{"formula": "Cl6Na3Ti", "sg": "P2_1/c, #14", "xc": "r²SCAN+U", "vibrational contribution to the free energy at 50 K [meV atom⁻¹]": 28, "vibrational contribution to the free energy at 100 K [meV atom⁻¹]": 23, "vibrational contribution to the free energy at 200 K [meV atom⁻¹]": 1, "vibrational contribution to the free energy at 298 K [meV atom⁻¹]": -31, "vibrational contribution to the free energy at 600 K [meV atom⁻¹]": -175, "vibrational contribution to the free energy at 1000 K [meV atom⁻¹]": -425}
{"formula": "CrBO3", "sg": "R-3c", "xc": "r²SCAN+U", "vibrational contribution to the free energy at 50 K [meV atom⁻¹]": 107, "vibrational contribution to the free energy at 100 K [meV atom⁻¹]": 107, "vibrational contribution to the free energy at 200 K [meV atom⁻¹]": 104, "vibrational contribution to the free energy at 298 K [meV atom⁻¹]": 95, "vibrational contribution to the free energy at 600 K [meV atom⁻¹]": 40, "vibrational contribution to the free energy at 1000 K [meV atom⁻¹]": -82}
{"formula": "Ce2N6PaSr3", "sg": "C2/m, #12", "xc": "r²SCAN", "vibrational contribution to the free energy at 50 K [meV atom⁻¹]": 42, "vibrational contribution to the free energy at 100 K [meV atom⁻¹]": 39, "vibrational contribution to the free energy at 200 K [meV atom⁻¹]": 25, "vibrational contribution to the free energy at 298 K [meV atom⁻¹]": 1, "vibrational contribution to the free energy at 600 K [meV atom⁻¹]": -114, "vibrational contribution to the free energy at 1000 K [meV atom⁻¹]": -324}
{"formula": "B4Mn", "sg": "Pnnm, #58", "xc": "r²SCAN", "vibrational contribution to the free energy at 50 K [meV atom⁻¹]": 108, "vibrational contribution to the free energy at 100 K [meV atom⁻¹]": 108, "vibrational contribution to the free energy at 200 K [meV atom⁻¹]": 105, "vibrational contribution to the free energy at 298 K [meV atom⁻¹]": 99, "vibrational contribution to the free energy at 600 K [meV atom⁻¹]": 53, "vibrational contribution to the free energy at 1000 K [meV atom⁻¹]": -58}
{"formula": "Ag2FeGaO4", "sg": "P-3m1, #164", "xc": "r²SCAN+U", "vibrational contribution to the free energy at 50 K [meV atom⁻¹]": 58, "vibrational contribution to the free energy at 100 K [meV atom⁻¹]": 56, "vibrational contribution to the free energy at 200 K [meV atom⁻¹]": 45, "vibrational contribution to the free energy at 298 K [meV atom⁻¹]": 25, "vibrational contribution to the free energy at 600 K [meV atom⁻¹]": -72, "vibrational contribution to the free energy at 1000 K [meV atom⁻¹]": -256}
{"formula": "F2O2Sr2", "sg": "C2/m, #12", "xc": "r²SCAN", "vibrational contribution to the free energy at 50 K [meV atom⁻¹]": 47, "vibrational contribution to the free energy at 100 K [meV atom⁻¹]": 44, "vibrational contribution to the free energy at 200 K [meV atom⁻¹]": 31, "vibrational contribution to the free energy at 298 K [meV atom⁻¹]": 9, "vibrational contribution to the free energy at 600 K [meV atom⁻¹]": -101, "vibrational contribution to the free energy at 1000 K [meV atom⁻¹]": -304}
{"formula": "CuLaS3Sr", "sg": "Pnma, #62", "xc": "r²SCAN", "vibrational contribution to the free energy at 50 K [meV atom⁻¹]": 31, "vibrational contribution to the free energy at 100 K [meV atom⁻¹]": 27, "vibrational contribution to the free energy at 200 K [meV atom⁻¹]": 8, "vibrational contribution to the free energy at 298 K [meV atom⁻¹]": -22, "vibrational contribution to the free energy at 600 K [meV atom⁻¹]": -157, "vibrational contribution to the free energy at 1000 K [meV atom⁻¹]": -395}
{"formula": "La2S5Th", "sg": "Pnma, #62", "xc": "r²SCAN", "vibrational contribution to the free energy at 50 K [meV atom⁻¹]": 32, "vibrational contribution to the free energy at 100 K [meV atom⁻¹]": 28, "vibrational contribution to the free energy at 200 K [meV atom⁻¹]": 10, "vibrational contribution to the free energy at 298 K [meV atom⁻¹]": -19, "vibrational contribution to the free energy at 600 K [meV atom⁻¹]": -152, "vibrational contribution to the free energy at 1000 K [meV atom⁻¹]": -386}
{"formula": "F13Sb4Tl", "sg": "I-4, #82", "xc": "r²SCAN", "vibrational contribution to the free energy at 50 K [meV atom⁻¹]": 41, "vibrational contribution to the free energy at 100 K [meV atom⁻¹]": 36, "vibrational contribution to the free energy at 200 K [meV atom⁻¹]": 16, "vibrational contribution to the free energy at 298 K [meV atom⁻¹]": -13, "vibrational contribution to the free energy at 600 K [meV atom⁻¹]": -144, "vibrational contribution to the free energy at 1000 K [meV atom⁻¹]": -375}
{"formula": "SrGa2B2O7", "sg": "Cmcm", "xc": "r²SCAN", "vibrational contribution to the free energy at 50 K [meV atom⁻¹]": 93, "vibrational contribution to the free energy at 100 K [meV atom⁻¹]": 91, "vibrational contribution to the free energy at 200 K [meV atom⁻¹]": 83, "vibrational contribution to the free energy at 298 K [meV atom⁻¹]": 68, "vibrational contribution to the free energy at 600 K [meV atom⁻¹]": -9, "vibrational contribution to the free energy at 1000 K [meV atom⁻¹]": -162}
{"formula": "O15SrV10", "sg": "Cmce, #64", "xc": "r²SCAN+U", "vibrational contribution to the free energy at 50 K [meV atom⁻¹]": 69, "vibrational contribution to the free energy at 100 K [meV atom⁻¹]": 68, "vibrational contribution to the free energy at 200 K [meV atom⁻¹]": 61, "vibrational contribution to the free energy at 298 K [meV atom⁻¹]": 47, "vibrational contribution to the free energy at 600 K [meV atom⁻¹]": -31, "vibrational contribution to the free energy at 1000 K [meV atom⁻¹]": -190}
{"formula": "Ba2As2O5", "sg": "P21/c", "xc": "r²SCAN", "vibrational contribution to the free energy at 50 K [meV atom⁻¹]": 50, "vibrational contribution to the free energy at 100 K [meV atom⁻¹]": 47, "vibrational contribution to the free energy at 200 K [meV atom⁻¹]": 31, "vibrational contribution to the free energy at 298 K [meV atom⁻¹]": 6, "vibrational contribution to the free energy at 600 K [meV atom⁻¹]": -110, "vibrational contribution to the free energy at 1000 K [meV atom⁻¹]": -319}
{"formula": "Ba2S3Y", "sg": "C2/m, #12", "xc": "r²SCAN+rVV10", "vibrational contribution to the free energy at 50 K [meV atom⁻¹]": 29, "vibrational contribution to the free energy at 100 K [meV atom⁻¹]": 25, "vibrational contribution to the free energy at 200 K [meV atom⁻¹]": 5, "vibrational contribution to the free energy at 298 K [meV atom⁻¹]": -27, "vibrational contribution to the free energy at 600 K [meV atom⁻¹]": -165, "vibrational contribution to the free energy at 1000 K [meV atom⁻¹]": -409}
{"formula": "AlIrO6Sc", "sg": "P-31c, #163", "xc": "r²SCAN", "vibrational contribution to the free energy at 50 K [meV atom⁻¹]": 77, "vibrational contribution to the free energy at 100 K [meV atom⁻¹]": 76, "vibrational contribution to the free energy at 200 K [meV atom⁻¹]": 70, "vibrational contribution to the free energy at 298 K [meV atom⁻¹]": 57, "vibrational contribution to the free energy at 600 K [meV atom⁻¹]": -15, "vibrational contribution to the free energy at 1000 K [meV atom⁻¹]": -165}
{"formula": "InGaS3", "sg": "P61", "xc": "r²SCAN", "vibrational contribution to the free energy at 50 K [meV atom⁻¹]": 39, "vibrational contribution to the free energy at 100 K [meV atom⁻¹]": 35, "vibrational contribution to the free energy at 200 K [meV atom⁻¹]": 18, "vibrational contribution to the free energy at 298 K [meV atom⁻¹]": -9, "vibrational contribution to the free energy at 600 K [meV atom⁻¹]": -132, "vibrational contribution to the free energy at 1000 K [meV atom⁻¹]": -355}
{"formula": "AuBi2GdO6", "sg": "P2/m, #10", "xc": "r²SCAN", "vibrational contribution to the free energy at 50 K [meV atom⁻¹]": 52, "vibrational contribution to the free energy at 100 K [meV atom⁻¹]": 49, "vibrational contribution to the free energy at 200 K [meV atom⁻¹]": 35, "vibrational contribution to the free energy at 298 K [meV atom⁻¹]": 12, "vibrational contribution to the free energy at 600 K [meV atom⁻¹]": -95, "vibrational contribution to the free energy at 1000 K [meV atom⁻¹]": -295}
{"formula": "Na2O6Si2Zn", "sg": "Fdd2, #43", "xc": "r²SCAN", "vibrational contribution to the free energy at 50 K [meV atom⁻¹]": 80, "vibrational contribution to the free energy at 100 K [meV atom⁻¹]": 79, "vibrational contribution to the free energy at 200 K [meV atom⁻¹]": 70, "vibrational contribution to the free energy at 298 K [meV atom⁻¹]": 54, "vibrational contribution to the free energy at 600 K [meV atom⁻¹]": -27, "vibrational contribution to the free energy at 1000 K [meV atom⁻¹]": -188}
{"formula": "TiMo2AlC2", "sg": "P63/mmc", "xc": "r²SCAN", "vibrational contribution to the free energy at 50 K [meV atom⁻¹]": 68, "vibrational contribution to the free energy at 100 K [meV atom⁻¹]": 67, "vibrational contribution to the free energy at 200 K [meV atom⁻¹]": 60, "vibrational contribution to the free energy at 298 K [meV atom⁻¹]": 44, "vibrational contribution to the free energy at 600 K [meV atom⁻¹]": -37, "vibrational contribution to the free energy at 1000 K [meV atom⁻¹]": -201}
{"formula": "WC-type NNb", "xc": "r²SCAN", "vibrational contribution to the free energy at 50 K [meV atom⁻¹]": 75, "vibrational contribution to the free energy at 100 K [meV atom⁻¹]": 74, "vibrational contribution to the free energy at 200 K [meV atom⁻¹]": 69, "vibrational contribution to the free energy at 298 K [meV atom⁻¹]": 58, "vibrational contribution to the free energy at 600 K [meV atom⁻¹]": -11, "vibrational contribution to the free energy at 1000 K [meV atom⁻¹]": -158}
{"formula": "F4NaTi", "sg": "Pbcn, #60", "xc": "r²SCAN+U", "vibrational contribution to the free energy at 50 K [meV atom⁻¹]": 51, "vibrational contribution to the free energy at 100 K [meV atom⁻¹]": 48, "vibrational contribution to the free energy at 200 K [meV atom⁻¹]": 36, "vibrational contribution to the free energy at 298 K [meV atom⁻¹]": 15, "vibrational contribution to the free energy at 600 K [meV atom⁻¹]": -89, "vibrational contribution to the free energy at 1000 K [meV atom⁻¹]": -285}
{"formula": "Ca2MgO6Sb", "sg": "P2_1/c, #14", "xc": "r²SCAN", "vibrational contribution to the free energy at 50 K [meV atom⁻¹]": 59, "vibrational contribution to the free energy at 100 K [meV atom⁻¹]": 57, "vibrational contribution to the free energy at 200 K [meV atom⁻¹]": 48, "vibrational contribution to the free energy at 298 K [meV atom⁻¹]": 30, "vibrational contribution to the free energy at 600 K [meV atom⁻¹]": -61, "vibrational contribution to the free energy at 1000 K [meV atom⁻¹]": -239}
{"formula": "C4H6CuO6", "sg": "P21/c", "xc": "r²SCAN+rVV10", "vibrational contribution to the free energy at 50 K [meV atom⁻¹]": 185, "vibrational contribution to the free energy at 100 K [meV atom⁻¹]": 184, "vibrational contribution to the free energy at 200 K [meV atom⁻¹]": 178, "vibrational contribution to the free energy at 298 K [meV atom⁻¹]": 168, "vibrational contribution to the free energy at 600 K [meV atom⁻¹]": 115, "vibrational contribution to the free energy at 1000 K [meV atom⁻¹]": 6}
{"formula": "FeBr3", "sg": "R-3", "xc": "r²SCAN+U+rVV10", "vibrational contribution to the free energy at 50 K [meV atom⁻¹]": 23, "vibrational contribution to the free energy at 100 K [meV atom⁻¹]": 17, "vibrational contribution to the free energy at 200 K [meV atom⁻¹]": -9, "vibrational contribution to the free energy at 298 K [meV atom⁻¹]": -46, "vibrational contribution to the free energy at 600 K [meV atom⁻¹]": -202, "vibrational contribution to the free energy at 1000 K [meV atom⁻¹]": -470}
{"formula": "AlBiIrO6", "sg": "P-31c, #163", "xc": "r²SCAN", "vibrational contribution to the free energy at 50 K [meV atom⁻¹]": 69, "vibrational contribution to the free energy at 100 K [meV atom⁻¹]": 67, "vibrational contribution to the free energy at 200 K [meV atom⁻¹]": 58, "vibrational contribution to the free energy at 298 K [meV atom⁻¹]": 41, "vibrational contribution to the free energy at 600 K [meV atom⁻¹]": -44, "vibrational contribution to the free energy at 1000 K [meV atom⁻¹]": -213}